Q: What does r2SCAN give for an O atom (bonded to 1 In and 2 Zn at 1.87 to 2.04 Å) in low-density non-crystalline InGaZnO4 (mass density 4.75 g/cm³) (quenched structure 5, no defects) (remark: such values missed their lab check; a learned potential made the glass)?
A: The ¹⁷O C_Q is 5.42 MHz and the EFG asymmetry parameter η is 0.51.

Q: What does transition-state theory on HSE06-D3(BJ)//r²SCAN+rVV10 give for the reaction O-H* + HfCl4 → O-HfCl3* + HCl at a full inhibitor layer of butanoic acid (bound by nPrCOOH + OH* → C4H7O2* + H2O; 3.4 per nm²), less one molecule per cell, on a-SiO2 slab with 4.1 surface OH per nm² (1.45 nm² supercell, gas pressure 10 Pa) (remark: not checked against measurements; one patch of a glass that a learned potential made; the separated products may be too high; the slab has a lower form; with estimated vibrations)?
A: The EA (Arrhenius) for volatile product desorption at 250 °C is 0.44 eV and the lg(k_des/s⁻¹) for gaseous product desorption, T = 250 °C is 11.4.